{"formula": "(101) surface of α-cristobalite SiO2 with 4.9 Q³ silanols/nm²", "case": "band of the O-H stretch of weakly hydrogen-bonded OH bonded to Si (one mode per cell) at the reacting site before the step O-SiH2I* + H2O → O-SiH2(OH)* + HI (earlier: SiH2I2 binds at O-H and loses I as HI), lateral cell size 1.6 nm²", "xc": "r2SCAN+rVV10", "remark": "such values missed their lab check in r2SCAN+rVV10", "harmonic wavenumber [cm-1]": 3694, "harmonic wavenumber with D in place of H [cm-1]": 2691}